- Fm-3m PbSe(110) on P21/c As2Se3(010): r2SCAN+rVV10 with HSE06 band edges (remark: this method missed its lab check) conduction-band edge of PbSe above that of As₂Se₃ -0.63 eV
- I4/mmm Bi₂O₂Se(112) on F4̄3m BN(110): r2SCAN+rVV10 with HSE06 band edges conduction-band edge of Bi₂O₂Se above that of BN -2.19 eV